DFT results

Task: estimate the r2SCAN result for the (101) surface of tetragonal cerium copper germanide (CeCu2Ge2) (space group I4/mmm) (top layer half a layer of Ce, then Cu).
Answer: Δz of surface Ce (positive away from the slab center) -0.26 Å

Q: What does r2SCAN give for the (101) surface of tetragonal cerium silver germanide (CeAg2Ge2) (space group I4/mmm) (top layer Ag, then Ge and, on the other side, top layer Ce, then Ag)?
A: The surface energy γ̄ (mean of top and bottom surfaces) is 1.25 J m⁻² and the mean tensile surface stress τ (in-plane average) is 0.4 N/m.